Calculated properties

MgZnHgCl6 (space group Cm)
functional: r²SCANh
remark: doubtful: it includes the strain energy of another functional's geometry
energy of mixing from MgHg2Cl6 and MgZn2Cl6 in the C2/m structure: 7.784 meV/atom